Simulation summary

tetragonal Al₈Cu₄Pa (I4/mmm, tetragonal), H in an interstitial position
functional: r²SCAN
E_bind (single H interstitial): -0.61 eV
volume change on inserting one H atom: 1.9 Å^3
change in total magnetic moment of the cell on adding one H atom: 0.00 μ_B

Si: silicon with 1 Sb added and 3 Si removed, in charge state +1, structure 72db54
functional: r²SCAN
total energy change from the initial state: -0.91 eV